DFT results

According to SevenNet-0 (machine-learned potential), Cd<sub>6</sub>TeS<sub>4</sub>Se (Cm) has a G<sub>H</sub> of 12.69 GPa, a Hill-averaged Young's modulus of 34.81 GPa, a highest Γ-point phonon frequency of the simulation cell of 249.7 cm-1, an enthalpy of mixing ΔH<sub>mix</sub> from the P31m end members Cd<sub>6</sub>S<sub>5</sub>Se and Cd<sub>6</sub>Te<sub>5</sub>Se of 8.736 meV atom⁻¹, a ν<sub>VRH</sub> of 0.371 and an aggregate compressional wave velocity V<sub>P</sub> of 3.542 km/s. According to PET-OMAD-S (machine-learned potential), MgAg<sub>2</sub>GeS<sub>4</sub> (P-42m) has a G<sub>H</sub> of 18.95 GPa, a Hill-averaged Young's modulus of 51.62 GPa, an elastic tensor component C<sub>11</sub> of 78.21 GPa, an elastic tensor component C<sub>12</sub> of 53.63 GPa, an elastic tensor component C<sub>13</sub> of 54.40 GPa and an elastic tensor component C<sub>33</sub> of 79.75 GPa. According to PET-OMat-S (machine-learned potential), SrZrAu<sub>2</sub> (P4/mmm) has a G<sub>H</sub> of 23.98 GPa, a Hill-averaged Young's modulus of 63.96 GPa, an elastic tensor component C<sub>11</sub> of 86.51 GPa, an elastic tensor component C<sub>12</sub> of 55.63 GPa, an elastic tensor component C<sub>13</sub> of 44.78 GPa and an elastic tensor component C<sub>33</sub> of 116.0 GPa. At the DFT (PBEsol) level, CsRbThBaS4 (P2/m) shows a G<sub>H</sub> of 20.20 GPa, a Hill-averaged Young's modulus of 51.23 GPa, a ν<sub>VRH</sub> of 0.268, an aggregate compressional wave velocity V<sub>P</sub> of 3.701 km/s and a polycrystalline transverse sound velocity of 2.083 km/s. At the PET-OMat-S (machine-learned potential) level, MgHgZn<sub>2</sub>S<sub>4</sub> (P3m1) shows a G<sub>H</sub> of 23.13 GPa, a Hill-averaged Young's modulus of 61.37 GPa, an elastic tensor component C<sub>11</sub> of 88.40 GPa, an elastic tensor component C<sub>12</sub> of 43.54 GPa, an elastic tensor component C<sub>13</sub> of 39.00 GPa and an elastic tensor component C<sub>33</sub> of 112.2 GPa. According to MACE-MPA-0 (machine-learned potential), In2Al3P5 (R-3m) has a G<sub>H</sub> of 46.50 GPa, a Hill-averaged Young's modulus of 120.6 GPa, an elastic tensor component C<sub>11</sub> of 160.8 GPa, an elastic tensor component C<sub>12</sub> of 64.94 GPa, an elastic tensor component C<sub>13</sub> of 71.54 GPa and an elastic tensor component C<sub>33</sub> of 154.0 GPa. At the DFT (PBEsol) level, CuGa<sub>2</sub>AsSe<sub>2</sub> (I-4m2) shows a G<sub>H</sub> of 33.27 GPa, a Hill-averaged Young's modulus of 86.10 GPa, an elastic tensor component C<sub>11</sub> of 121.3 GPa, an elastic tensor component C<sub>12</sub> of 32.40 GPa, an elastic tensor component C<sub>13</sub> of 55.28 GPa and an elastic tensor component C<sub>33</sub> of 98.29 GPa. According to PET-OMat-S (machine-learned potential), Sc<sub>4</sub>PN<sub>3</sub> (Pm-3m) has a G<sub>H</sub> of 100.7 GPa, a Hill-averaged Young's modulus of 237.9 GPa, a highest Γ-point phonon frequency of the simulation cell of 518.5 cm-1, a ν<sub>VRH</sub> of 0.182, an aggregate compressional wave velocity V<sub>P</sub> of 8.149 km/s and a polycrystalline transverse sound velocity of 5.082 km/s. According to MACE-MPA-0 (machine-learned potential), Pb<sub>2</sub>CdSnSe<sub>4</sub> (P2/m) has a G<sub>H</sub> of 18.85 GPa, a Hill-averaged Young's modulus of 49.79 GPa, a ν<sub>VRH</sub> of 0.321, an aggregate compressional wave velocity V<sub>P</sub> of 3.153 km/s, a polycrystalline transverse sound velocity of 1.619 km/s and a Debye temperature Θ<sub>D</sub> from the average sound velocity of 178.3 K. At the DFT-LDA level, NaCa<sub>2</sub>PO (P4/mmm) shows a G<sub>H</sub> of 55.64 GPa, a Hill-averaged Young's modulus of 132.8 GPa, an elastic tensor component C<sub>11</sub> of 161.8 GPa, an elastic tensor component C<sub>12</sub> of 41.46 GPa and an elastic tensor component C<sub>13</sub> of 20.44 GPa. At the DFT (PBEsol) level, Th3P4-type Ti<sub>3</sub>N<sub>4</sub> (I-43d) shows a G<sub>H</sub> of 152.4 GPa, a Hill-averaged Young's modulus of 381.0 GPa, an elastic tensor component C<sub>11</sub> of 447.4 GPa, an elastic tensor component C<sub>12</sub> of 157.2 GPa, an elastic tensor component C<sub>44</sub> of 157.5 GPa and a ν<sub>VRH</sub> of 0.250. According to PET-OMAD-S (machine-learned potential), RbCsTl<sub>2</sub>BrCl<sub>3</sub> (Pm) has a G<sub>H</sub> of 7.10 GPa, a Hill-averaged Young's modulus of 18.82 GPa, a ν<sub>VRH</sub> of 0.325, an aggregate compressional wave velocity V<sub>P</sub> of 2.412 km/s, a polycrystalline transverse sound velocity of 1.227 km/s and a Debye temperature Θ<sub>D</sub> from the average sound velocity of 124.2 K. According to PET-OMAD-S (machine-learned potential), Ca<sub>4</sub>MgCdPd<sub>4</sub> (C2/m) has a G<sub>H</sub> of 25.97 GPa, a Hill-averaged Young's modulus of 68.24 GPa, a highest Γ-point phonon frequency of the simulation cell of 294.6 cm-1, an enthalpy of mixing ΔH<sub>mix</sub> from the Immm end members Ca<sub>2</sub>MgPd<sub>2</sub> and Ca<sub>2</sub>CdPd<sub>2</sub> of -0.656 meV atom⁻¹, a ν<sub>VRH</sub> of 0.314 and an aggregate compressional wave velocity V<sub>P</sub> of 4.189 km/s. At the DFT (PBEsol) level, SrCaMgAsSb (Cmc2<sub>1</sub>) shows a G<sub>H</sub> of 24.67 GPa, a Hill-averaged Young's modulus of 61.40 GPa, a ν<sub>VRH</sub> of 0.244, an aggregate compressional wave velocity V<sub>P</sub> of 4.250 km/s and a polycrystalline transverse sound velocity of 2.472 km/s. According to MACE-MPA-0 (machine-learned potential), Hf<sub>5</sub>Ru<sub>3</sub> (P4/mmm) has a G<sub>H</sub> of 70.65 GPa, a Hill-averaged Young's modulus of 186.2 GPa, an elastic tensor component C<sub>11</sub> of 302.2 GPa, an elastic tensor component C<sub>12</sub> of 102.6 GPa, an elastic tensor component C<sub>13</sub> of 109.4 GPa and an elastic tensor component C<sub>33</sub> of 288.2 GPa. According to MACE-MPA-0 (machine-learned potential), Zr<sub>5</sub>NbC<sub>2</sub>N<sub>4</sub> (Amm2) has a G<sub>H</sub> of 86.16 GPa, a Hill-averaged Young's modulus of 227.5 GPa, a ν<sub>VRH</sub> of 0.320, an aggregate compressional wave velocity V<sub>P</sub> of 7.058 km/s, a polycrystalline transverse sound velocity of 3.630 km/s and a Debye temperature Θ<sub>D</sub> from the average sound velocity of 510.6 K. At the PET-OMat-S (machine-learned potential) level, TaPtAl (F-43m) shows a G<sub>H</sub> of 68.24 GPa, a Hill-averaged Young's modulus of 179.9 GPa, an elastic tensor component C<sub>11</sub> of 242.0 GPa, an elastic tensor component C<sub>12</sub> of 126.1 GPa, an elastic tensor component C<sub>44</sub> of 76.09 GPa and a ν<sub>VRH</sub> of 0.318. At the MACE-MPA-0 (machine-learned potential) level, Zr4AuSnC2 (P-6m2) shows a G<sub>H</sub> of 67.61 GPa, a Hill-averaged Young's modulus of 176.0 GPa, an elastic tensor component C<sub>11</sub> of 246.4 GPa, an elastic tensor component C<sub>12</sub> of 102.8 GPa, an elastic tensor component C<sub>13</sub> of 95.31 GPa and an elastic tensor component C<sub>33</sub> of 249.5 GPa. At the EAM (force field) level, Ta3Cu (Pm-3n) shows a G<sub>H</sub> of 35.45 GPa, a Hill-averaged Young's modulus of 97.20 GPa, an elastic tensor component C<sub>11</sub> of 254.4 GPa, an elastic tensor component C<sub>12</sub> of 61.16 GPa, an elastic tensor component C<sub>44</sub> of 15.30 GPa and a ν<sub>VRH</sub> of 0.371. At the PET-MAD-S 1.6+D3(BJ) (machine-learned potential) level, As<sub>4</sub>Se<sub>4</sub>Br<sub>3</sub>Cl (Cm) shows a G<sub>H</sub> of 16.94 GPa, a Hill-averaged Young's modulus of 41.79 GPa and a ν<sub>VRH</sub> of 0.234. At the EAM (force field) level, AgCu<sub>3</sub>Al<sub>2</sub> (P3m1) shows a G<sub>H</sub> of 30.26 GPa, a Hill-averaged Young's modulus of 83.10 GPa, an elastic tensor component C<sub>11</sub> of 163.6 GPa, an elastic tensor component C<sub>12</sub> of 88.17 GPa, an elastic tensor component C<sub>13</sub> of 79.13 GPa and an elastic tensor component C<sub>33</sub> of 161.9 GPa. At the PET-MAD-S 1.6 (machine-learned potential) level, In<sub>2</sub>GeS (R-3m) shows a G<sub>H</sub> of 21.29 GPa, a Hill-averaged Young's modulus of 57.12 GPa, an elastic tensor component C<sub>11</sub> of 86.51 GPa, an elastic tensor component C<sub>12</sub> of 52.04 GPa, an elastic tensor component C<sub>13</sub> of 40.39 GPa and an elastic tensor component C<sub>33</sub> of 102.5 GPa. At the PET-OMat-S (machine-learned potential) level, Nb<sub>3</sub>CrRu<sub>4</sub> (Im-3m) shows a G<sub>H</sub> of 33.47 GPa, a Hill-averaged Young's modulus of 95.31 GPa, an elastic tensor component C<sub>11</sub> of 216.6 GPa, an elastic tensor component C<sub>12</sub> of 204.5 GPa, an elastic tensor component C<sub>44</sub> of 84.74 GPa and a ν<sub>VRH</sub> of 0.424. According to DFT (PBEsol), Sc3In3ZrSe8 (R-3m) has a G<sub>H</sub> of 27.61 GPa, a Hill-averaged Young's modulus of 67.03 GPa, an elastic tensor component C<sub>11</sub> of 83.43 GPa, an elastic tensor component C<sub>12</sub> of 20.17 GPa, an elastic tensor component C<sub>13</sub> of 19.52 GPa and an elastic tensor component C<sub>33</sub> of 67.85 GPa.